Calculated properties

Zr₄AlSi in I422, No. 97 by r2SCAN meta-GGA → resistivity × MFP, worst axis 15.9 ×10⁻¹⁶ Ω m²
Ba₂Pt₄ZnGe₃ in P-4m2, No. 115 by r2SCAN meta-GGA → resistivity × MFP, worst axis 26.0 ×10⁻¹⁶ Ω m²
Y₃Fe₇Cu₂ in R-3m, No. 166 by r2SCAN meta-GGA → resistivity × MFP, worst axis 19.5 ×10⁻¹⁶ Ω m², degree of spin polarization of the current 64 %
Sc8InS4 in I4/m by r2SCAN meta-GGA → resistivity × MFP, worst axis 58.6 ×10⁻¹⁶ Ω m²
PtZn₈ in I4/mmm, No. 139 by r2SCAN meta-GGA → resistivity × MFP, worst axis 11.6 ×10⁻¹⁶ Ω m²
Mg₂Pd₅ZnB₂ in P4/mbm, No. 127 by r2SCAN meta-GGA → resistivity × MFP, worst axis 19.6 ×10⁻¹⁶ Ω m²
MgMoRu₂ in P4/mmm, No. 123 by r2SCAN meta-GGA → resistivity × MFP, worst axis 33.8 ×10⁻¹⁶ Ω m²
Fe₂Ni₆Au in C2/m, No. 12 by r2SCAN meta-GGA → resistivity × MFP, worst axis 11.0 ×10⁻¹⁶ Ω m², degree of spin polarization of the current 79 %
Mg₂Rh₉Zn in P4/mmm, No. 123 by r2SCAN meta-GGA → resistivity × MFP, worst axis 8.30 ×10⁻¹⁶ Ω m²
La₈Bi₃AsTe₄ in R-3m, No. 166 by r2SCAN+rVV10 → resistivity × MFP, worst axis 27.7 ×10⁻¹⁶ Ω m²
LaRhZn in Pnma, No. 62 by r2SCAN meta-GGA → resistivity × MFP, worst axis 27.4 ×10⁻¹⁶ Ω m²
Ba5IrAg2 in C2/c by r2SCAN meta-GGA → resistivity × MFP, worst axis 81.5 ×10⁻¹⁶ Ω m²
Ni₄Zn₅ in I4/mmm, No. 139 by r2SCAN meta-GGA → resistivity × MFP, worst axis 12.4 ×10⁻¹⁶ Ω m²
La₃Mg₅Ag₂ in P4/mbm, No. 127 by r2SCAN meta-GGA → resistivity × MFP, worst axis 64.9 ×10⁻¹⁶ Ω m², degree of spin polarization of the current 4 %
Sr₂LaAl₂Sb₄ in C2/m, No. 12 by r2SCAN+rVV10 → resistivity × MFP, worst axis 119 ×10⁻¹⁶ Ω m²
Ag₅ZnSb in P4/mmm, No. 123 by r2SCAN meta-GGA → resistivity × MFP, worst axis 11.0 ×10⁻¹⁶ Ω m²
Ca₃Pt₅Ga₆ in Pmmn, No. 59 by r2SCAN meta-GGA → resistivity × MFP, worst axis 39.3 ×10⁻¹⁶ Ω m²
Sc₂AsP in P4/mmm, No. 123 by r2SCAN meta-GGA → resistivity × MFP, worst axis 63.5 ×10⁻¹⁶ Ω m²
Ti₁₀PdSb₅ in I422, No. 97 by r2SCAN meta-GGA → resistivity × MFP, worst axis 51.3 ×10⁻¹⁶ Ω m²
BaRuGe₂ in P2₁/m, No. 11 by r2SCAN meta-GGA → resistivity × MFP, worst axis 33.3 ×10⁻¹⁶ Ω m²
Ta3Fe2 in P4/mmm by r2SCAN meta-GGA → resistivity × MFP, worst axis 26.9 ×10⁻¹⁶ Ω m², degree of spin polarization of the current 22 %
In₂BiTe in Cmcm, No. 63 by r2SCAN+rVV10 → resistivity × MFP, worst axis 57.8 ×10⁻¹⁶ Ω m²
Hf₄GeP in P4/mcc, No. 124 by r2SCAN meta-GGA → resistivity × MFP, worst axis 48.4 ×10⁻¹⁶ Ω m²
RhPdBi in P4/nmm, No. 129 by r2SCAN meta-GGA → resistivity × MFP, worst axis 47.4 ×10⁻¹⁶ Ω m²